We ran HSE06 hybrid DFT on the Mg-N pair (Mg_Hf–N_O) in polar orthorhombic HfO₂ [Pca2₁] (charge +2, spin 1/2, on the O site with 3 Hf at a mean 2.10 Å, about C1 symmetry, nucleus: Hf with 7 O at 2.08 to 2.28 Å, 3.02 Å from the atom with the most spin) (remark: the electron may be partly the host's own; the isotropic part lacks core polarization) and found that its isotropic hyperfine coupling constant of ¹⁷⁷Hf is 32.0 MHz and its ¹⁷⁷Hf anisotropic hyperfine parameter b (A∥ = a + 2b) is 3.11 MHz.